Calculated properties

* PtZn [No. 194]: DFT (PBE) (remark: doubtful) mean Fermi velocity 5.142 10⁵ m/s
* KCoCrF6 [C2/c]: PBE+U volume 15.8 Å³ per atom
* AsSb3Se3Te3, nanosheet: rVV10 calculated band gap 0.44 eV
* AlBSb2, sheet: DFT (PBEsol) electron affinity 4.19 eV
* willemite-II Si3N4, -0.75% uniaxial strain along [111]: DFT (PBEsol) (remark: doubtful: the k-points may have missed a band edge, or a crossing of bands) electron effective mass 0.58 electron masses; vs observed: Si3N4 (amorphous): electron mass = 0.5 m_e (film, approximate value)
* La2CoHfO6 [No. 225]: DFT (PBE) (remark: not the ground state; doubtful: the run may have ended in a false, metastable or unconverged electronic or spin state) magnetic moment 0.30 μB per atom
* B3N2P [Imm2]: DFT (r2SCAN) (remark: doubtful: it includes the strain energy of another functional's geometry) formation energy -0.60 eV per atom
* chalcopyrite CdSnSb2: DFT (PBE) volume 36.6 Å³ per atom
* Sr2HfTiO6 [P4/mmm], at 3 GPa: DFT (r2SCAN) (remark: doubtful) electron effective mass 0.70 electron masses
* MnNiTe2 [No. 166]: DFT (PBEsol) magnetic moment 0.82 μB per atom
* VTi2GeSi5 [No. 107]: DFT (PBE) volume 14.2 Å³ per atom
* LiBeAs [No. 129]: DFT (PBE) shear modulus (Hill average) 34.11 GPa, Young's modulus (Hill average) 84.68 GPa, elastic constant C11 152.1 GPa, elastic constant C12 6.46 GPa, elastic constant C13 21.44 GPa